First-principles data

Ni₆MoSc in Pmm2, Mn substituting for Mo (Mn_Mo), substituted fraction x = 1/4 / r2SCAN meta-GGA / electronic DOS in a window of about ±0.4 eV centered on the Fermi energy 0.841 states/eV per atom / spin polarisation in the vicinity of the Fermi level -6.56 % / total spin magnetic moment of the cell 5.559 μB / highest spin moment of any atom 3.737 μB
In₅Ag₂Ca in Immm, Li substituting for Ag (Li_Ag), substituted fraction x = 1/6 / r2SCAN meta-GGA / lattice constant a 4.346 Å / unit cell dimension b 8.201 Å / c-axis length 10.95 Å / ⟨d⟩ from the doped site to its 9 NNs 2.995 Å / volumetric strain based on volume per atom -0.217 %
wolframite-type MgWO4 in P2/c, Zn substituting for W, 1 in 4 / OFR2 / total spin magnetic moment of the cell 4 μB / highest spin moment of any atom 0.754 μB
Sn₃CdSe₄ in P4/mmm / PET-MAD-S 1.6 (machine-learned potential) / ΔH_f -0.47 eV per atom